Calculated properties

Task: estimate the SevenNet-0 (machine-learned potential) result for LuNi2B2C (I4/mmm).
Answer: heat of formation -0.56 eV per atom